First-principles data

| compound | case | theory | remark | shortest tantalum–nitrogen distance [Å] | avg. bond-vector change (far from dopants) [Å] |
|---|---|---|---|---|---|
| isolated slab with 6 metal-atom layers built from bulk P21/c HfO2 in the (001) orientation | (2×1) surface supercell, unpassivated, 1 Ta_Hf + 1 N_O per 53 Å², dopants in the central layers | r²SCAN+rVV10 | not checked against measurements | 1.96 | 0.01 |